{"formula": "CaF₂", "sg": "#225", "case": "interstitial Ru", "xc": "r2SCAN meta-GGA", "closest ruthenium–fluorine distance, charge state +4 [Å]": 2.04, "closest ruthenium–fluorine distance, charge state +3 [Å]": 2.05, "closest ruthenium–fluorine distance, charge state +2 [Å]": 2.11, "closest ruthenium–fluorine distance, charge state +1 [Å]": 2.36, "closest ruthenium–fluorine distance, charge state 0 [Å]": 2.40, "closest ruthenium–fluorine distance, charge state -2 [Å]": 2.15}